According to r2SCAN, an In atom (neighbours O at 2.03, 2.05, 2.07 and 2.07 Å; nearest metal Ga at 3.15 Å; 4.77 Å from the defect) at an O vacancy (charge +1; the missing O was bonded to 3 Ga; nearest metals Ga at 1.8 Å, Ga at 2.1 Å, Ga at 3.0 Å, Zn at 3.1 Å and Ga at 3.5 Å) in amorphous In-Ga-Zn oxide (In:Ga:Zn = 1:4:1) (remark: not checked against measurements; a learned potential made the glass; this method's Ga and In couplings were 30 to 70% too small in two measured radicals; the isotropic part lacks core polarization; this form is never the stable one in HSE06) has an isotropic ¹¹⁵In hyperfine coupling of 194 MHz, a principal ¹¹⁵In hyperfine value (smallest in size) of 190 MHz, a principal ¹¹⁵In hyperfine value (middle in size) of 191 MHz and a principal ¹¹⁵In hyperfine value (largest in size) of 200 MHz.